With PBEsol on HSE06 geometries, we obtain for the Sr(Hf)–C(O) center in ordered Hf0.5Zr0.5O2 in Pc (polar orthorhombic phase, Hf and Zr in alternate (001) planes, charge +1, spin 1/2, on the O site with 2 Hf and 2 Zr at a mean 2.19 Å, about C1 symmetry, nucleus: Hf with 6 O at 2.04 to 2.18 Å and 1 C at 2.36 Å, 2.36 Å from the atom with the most spin) (remark: this charge is never the stable one) a N↑ − N↓ in the atom's Voronoi cell of 0.056 electrons. Calculations on the Ti(Al)–Si(Al) center in w-AlN (charge -1, spin 3/2, about C1 symmetry, nucleus: Si with 4 N at 1.68 to 1.79 Å, part of the defect, 3.21 Å from the atom with the most spin) with r2SCAN on HSE06 geometries yield a N↑ − N↓ in the atom's Voronoi cell of 0.035 electrons. With PBEsol on HSE06 geometries, we obtain for Cr on Si's site in Si2N2O in Cmc21 (charge -1, spin 3/2, about C1 symmetry, nucleus: Si with 1 O at 1.63 Å and 3 N at 1.67 to 1.74 Å, 3.06 Å from the atom with the most spin) a N↑ − N↓ in the atom's Voronoi cell of 0.011 electrons. Calculations on the Ga(Si)–Cl(C) center in 4H-CSi in P6_3mc (4H polytype, charge +1, spin 1/2, on the hexagonal site of C and the hexagonal site of Si, about Cs symmetry, nucleus: Si with 3 C at 1.83 Å, 1 Cl at 2.47 Å and 3 Si at 2.62 to 2.63 Å, with the most spin) with DD-PBE0 on HSE06 geometries yield a N↑ − N↓ in the atom's Voronoi cell of 0.299 electrons. Calculations on Sn on Hf's site next to Sn on Hf's site in monoclinic HfO2 in P21/c (charge +1, spin 1/2, about C1 symmetry, nucleus: Hf with 7 O at 2.04 to 2.24 Å, 2.24 Å from the atom with the most spin) with r2SCAN on HSE06 geometries yield a N↑ − N↓ in the atom's Voronoi cell of -0.012 electrons. Calculations on a vacancy of P next to interstitial H in zinc-blende GaP in F-43m (charge -1, spin 1/2, about Cs symmetry, nucleus: Ga with 4 P at 2.35 to 2.37 Å, 3.97 Å from the atom with the most spin) with PBEsol on HSE06 geometries yield a N↑ − N↓ in the atom's Voronoi cell of 0.030 electrons. Calculations on a vacancy of P next to interstitial H in zinc-blende InP in F-43m (charge +1, spin 1/2, about Cs symmetry, nucleus: P with 4 In at 2.56 Å, 6.54 Å from the atom with the most spin) with HSE06 (remark: this charge is never the stable one) yield a N↑ − N↓ in the atom's Voronoi cell of 0.013 electrons, a spin-up minus spin-down s occupation in the atom's PAW sphere of 0.001 electrons and an integrated p spin density inside the atomic PAW sphere of 0.006 electrons. With HSE06, we obtain for a Re(Si) center in zincblende Si0.5Ge0.5 in F-43m (an ordered alloy, charge 0, spin 1/2, about D2d symmetry, nucleus: Si with 4 Ge at 2.40 to 2.41 Å, 3.94 Å from the atom with the most spin, mean of 4 alike) a N↑ − N↓ in the atom's Voronoi cell of -0.005 electrons, a spin-up minus spin-down s occupation in the atom's PAW sphere of -0.001 electrons and an integrated p spin density inside the atomic PAW sphere of -0.002 electrons. With r2SCAN on HSE06 geometries, we obtain for the Li(Ga)–F(O) center in β-Ga2O3 (charge +1, spin 1, on the Ga site with 4 O at a mean 1.84 Å and the O site with 3 Ga at a mean 1.91 Å, about Cs symmetry, nucleus: Ga with 4 O at 1.82 to 1.89 Å, 1.89 Å from the atom with the most spin, mean of 2 alike) a N↑ − N↓ in the atom's Voronoi cell of -0.007 electrons. With HSE06, we obtain for Hg on Si's site in α-quartz SiO2 in P3221 (charge +1, spin 3/2, about C1 symmetry, nucleus: Hg with 2 O at 1.93 to 1.98 Å, part of the defect, 2.49 Å from the atom with the most spin) (remark: a lower, rearranged state exists; the ground state is unsure) a N↑ − N↓ in the atom's Voronoi cell of 0.088 electrons, a spin-up minus spin-down s occupation in the atom's PAW sphere of -0.013 electrons, an integrated p spin density inside the atomic PAW sphere of -0.008 electrons and an integrated d spin density inside the atomic PAW sphere of 0.098 electrons. Calculations on F on O's site next to In on Sn's site in rutile SnO2 in P42/mnm (charge +1, spin 1/2, about Cs symmetry, nucleus: Sn with 5 O at 2.00 to 2.06 Å and 1 F at 2.17 Å, 3.91 Å from the atom with the most spin) with PBEsol on HSE06 geometries yield a N↑ − N↓ in the atom's Voronoi cell of -0.001 electrons. Calculations on the Si(La)–N(O) center in hexagonal La2O3 in P-3m1 (charge -1, spin 1/2, on the O site with 4 La at a mean 2.39 Å, about C1 symmetry, nucleus: La with 7 O at 2.40 to 2.91 Å, 3.81 Å from the atom with the most spin) with r2SCAN on HSE06 geometries (remark: this charge is never the stable one; the cell is far too small for this state) yield a N↑ − N↓ in the atom's Voronoi cell of 0.124 electrons.